## L11 PtCu (R-3m), +2% uniaxial strain along [0001], other dimensions held
PBE results
average DOS within approximately ±0.2 eV of the Fermi level: 0.438 states/eV per atom
mean carrier speed at the Fermi energy: 7.439 10⁵ m/s
E_strained − E_unstrained: 5.301 meV per atom
uniaxial stress σ (positive in tension): 5.861 GPa